Computed values

According to DFT (r2SCAN), TiFe14Al (space group Cmmm, no. 65) has a formation energy of -0.1 eV per atom. At the r²SCAN+U level, Ni2SiO4 (nickel orthosilicate) (space group Fd-3m, no. 227) shows a theoretical density of 5.32 g/cm3 and a signed distance to the hull of all other phases (positive above) of -7 meV per atom. As measured, it has a density of 5.348 g/cm³ (γ (spinel), 296 K, X-ray diffraction). At the DFT (r2SCAN) level, BaMg2S3 (space group Immm) shows a bulk modulus B of 58 GPa. At the DFT (r2SCAN) level, Hf2TiC3 (space group Immm, no. 71) shows a modulus of rigidity of 189 GPa and an E of 452 GPa. According to DFT (r2SCAN), Zn5TeSe4 (space group I-4m2, no. 119) has a theoretical density of 5.37 g/cm3, a signed distance to the hull of all other phases (positive above) of 15 meV per atom and a cohesive energy (E_coh) of 2.75 eV per atom. At the AFQMC on cohesion (with the RPA's size correction) level, LiAlGeS4 (space group I-4, no. 82) shows an auxiliary-field QMC cohesive energy E_coh of 4.085 eV per atom and a ratio of the correlation contribution to the total cohesive energy of 37 %. At the hybrid DFT (HSE06) level, CsGdS4 (space group P4/nbm, no. 125) shows a theoretical Eg of 2.1 eV. According to r²SCAN+rVV10, lacroixite (NaAl(PO4)F) has a theoretical density of 3.36 g/cm3, a signed distance to the hull of all other phases (positive above) of -33 meV per atom and a cohesive energy (E_coh) of 5.58 eV per atom. Measurements on it find a density of 3.29 g/cm³ (lacroixite, monoclinic).